Calculated properties

| formula | symmetry | system | functional | calculated band gap [eV] |
|---|---|---|---|---|
| tetragonal Ni5InP | #123 | - | HSE12s+SOC | 0.00 |
| triclinic C10H10Cl2HgN6O2 | #2 | at 0.5 GPa | DD-RSH-CAM | 5.81 |
| KH2PO3Se | Cm | +3.6% shear strain between [100] and [010] | HSE06@PBE | 5.09 |
| tetragonal Ba2Zn7Al | #115 | - | HSE | 0.00 |